Crystal	System	Theory	Remark	Result
polar Pca2₁ Hf₀.₅Zr₀.₅O₂ containing Be on 3.12% of cation sites together with compensating O-site vacancies on 1.56% of O sites	(111) film at 0% biaxial strain, one quasi-random Zr16Hf15BeO63 cell	DFT (PBEsol)	not checked against measurements	calculated band gap (counting any defect levels) 3.84 eV
polar Pca2₁ Hf₀.₅Zr₀.₅O₂ containing Ca on 3.12% of cation sites together with compensating O-site vacancies on 1.56% of O sites	(111) film at -1% biaxial strain, one quasi-random Zr16Hf15CaO63 cell	r2SCAN meta-GGA	not checked against measurements	calculated band gap (counting any defect levels) 4.05 eV
polar Pca2₁ phase of ZrO₂ with 6.25 cat.% Si	(111) film at -1% biaxial strain, one quasi-random Zr30Si2O64 cell, lowest unconstrained path found for polarization reversal in 32 formula units	HSE06 on r²SCAN+rVV10 geometries	-	calculated band gap (at the transition state) 5.54 eV
tetragonal (P42/nmc) ZrO2 with uncompensated vacancies on 1.56% of the O sites	clamped to the polar phase's (001) plane at -2% biaxial strain, in its own lowest orientation, Zr32O63 cell	DFT-LDA	not checked against measurements	calculated band gap (counting any defect levels) 1.05 eV